compound & case & functional & remark & result \\
\hline
amorphous HfO2 with 6.7 OH per nm² & reaction OH* + CF3C2H4SH → C3H4F3S* + H2O, 1.19 nm² cell, gas at 10 Pa & transition-state theory on rev-vdW-DF2//r²SCAN+rVV10 & this method missed its lab check on sticking probabilities; one patch of a glass that a learned potential made; the product can fall back, so it assumes a further step that takes 1 s; with estimated vibrations & log10 of the net rate per site in s⁻¹ at 150 °C, ignoring competing reactions -6.3; log10 of the net rate per site in s⁻¹ at 250 °C, ignoring competing reactions -5.1; log10 of the net rate per site in s⁻¹ at 350 °C, ignoring competing reactions -3.9; log10 of the net rate per site in s⁻¹ at 450 °C, ignoring competing reactions -3.0 \\
amorphous SiO$_{2}$ surface with an OH density of 4.1 nm⁻² & reaction [C2H3O2]* + Ru(dmbd)(CO)3 → [C2H3O2]Ru(dmbd)(CO)2* + CO (Ru(dmbd)(CO)3 = tricarbonyl(2,3-dimethylbutadiene)ruthenium) at a full inhibitor layer of acetic acid (bound by AcOH + OH* → C2H3O2* + H2O; 3.4 per nm²), 1.45 nm² cell, gas at 10 Pa & transition-state theory on optB88-vdW//r²SCAN+rVV10 & not checked against measurements; an unconfirmed saddle; one patch of a glass that a learned potential made; the slab has a lower form; with estimated vibrations & log10 of the net rate per site in s⁻¹ at 150 °C, ignoring competing reactions -8.9; log10 of the net rate per site in s⁻¹ at 250 °C, ignoring competing reactions -7.3; log10 of the net rate per site in s⁻¹ at 350 °C, ignoring competing reactions -6.2 \\
pristine W(110) & reaction HfCp2Cl2 → C10H9Cl2Hf* + H* (by C-H scission; HfCp2Cl2 = dichlorobis(cyclopentadienyl)hafnium) at a full inhibitor layer of (dimethylamino)trimethylsilane (bound by SiMe3(NMe2) → SiC5H14N* + ½ H2; 2.0 per nm²), 1.48 nm² cell, gas at 10 Pa & transition-state theory on rev-vdW-DF2//r²SCAN+rVV10 & not checked against measurements; from a constrained structure, not a true saddle; the inhibitors move aside, over an unknown barrier; the top may be a constrained point on the way into the layer; with estimated vibrations & log10 of the net rate per site in s⁻¹ at 150 °C, ignoring competing reactions -5.1; log10 of the net rate per site in s⁻¹ at 250 °C, ignoring competing reactions -4.5; log10 of the net rate per site in s⁻¹ at 350 °C, ignoring competing reactions -4.0 \\
a-Si$_{3}$N$_{4}$ with 4.3 NH$_{2}$/nm² and 4.3 NH/nm² & reaction Ru(dmbd)(CO)3 → Ru(dmbd)(CO)2* + CO (Ru(dmbd)(CO)3 = tricarbonyl(2,3-dimethylbutadiene)ruthenium) at a full inhibitor layer of acetic acid (bound by AcOH + NH2* → C2H3O2* + NH3; 4.3 per nm²), 1.16 nm² cell, gas at 10 Pa & transition-state theory on r²SCAN+rVV10 & not checked against measurements; a spectator ligand has slipped on or left its metal; its edge-sharing tetrahedra may be unusually reactive; one patch of a glass that a learned potential made; the slab has a lower form; with estimated vibrations & log10 of the net rate per site in s⁻¹ at 150 °C, ignoring competing reactions -24.9; log10 of the net rate per site in s⁻¹ at 250 °C, ignoring competing reactions -20.2; log10 of the net rate per site in s⁻¹ at 350 °C, ignoring competing reactions -17.0 \\
bare Ru(0001) & reaction [C4H9S]* + Ti(NMe2)4 → NMe2* + [C4H9S]Ti(NMe2)3 (Ti(NMe2)4 = tetrakis(dimethylamido)titanium) at a full inhibitor layer of butanethiol (bound by BuSH → C4H9S* + ½ H2; 5.7 per nm²), less one molecule per cell,, 1.57 nm² cell, gas at 10 Pa & transition-state theory on rev-vdW-DF2//r²SCAN+rVV10 & not checked against measurements; from a constrained structure, not a true saddle; the final products' energy is unknown; with estimated vibrations & log10 of the net rate per site in s⁻¹ at 150 °C, ignoring competing reactions -52.4; log10 of the net rate per site in s⁻¹ at 250 °C, ignoring competing reactions -43.7; log10 of the net rate per site in s⁻¹ at 350 °C, ignoring competing reactions -37.8 \\
amorphous Al2O3 with 7.2 OH per nm² & reaction O-[C3H7Cl2Si]* + MoCl5 → O-MoCl4* + [C3H7Cl2Si]Cl at a full inhibitor layer of trichloro(propyl)silane (bound by Si(nPr)Cl3 + H* → SiC3H7Cl2* + HCl; 2.7 per nm²), less one molecule per cell,, 1.11 nm² cell, gas at 10 Pa & transition-state theory on rev-vdW-DF2//r²SCAN+rVV10 & not checked against measurements; an unconfirmed saddle; one patch of a glass that a learned potential made; the slab has a lower form; with estimated vibrations & log10 of the net rate per site in s⁻¹ at 250 °C, ignoring competing reactions -5.1; log10 of the net rate per site in s⁻¹ at 400 °C, ignoring competing reactions -4.3; log10 of the net rate per site in s⁻¹ at 550 °C, ignoring competing reactions -3.7 \\